Formula & Space group & System & Functional & Remark & Single-atom (Einstein) wavenumber (stiffest axis, with all other atoms held) [cm-1] & Single-atom (Einstein) wavenumber (middle axis, with all other atoms held) [cm-1] & Single-atom (Einstein) wavenumber (softest axis, with all other atoms held) [cm-1] \\
\hline
4H-silicon carbide & P6₃mc, no. 186 & Mg-on-Si substitution adjacent to a P-on-C substitution, 4H polytype, charge +1, nearly C3v symmetry, atom: the defect's Mg, with 4 C and 1 P as neighbours & DFT (r2SCAN) & the ground state's spin is unsure & 393 & 370 & 360 \\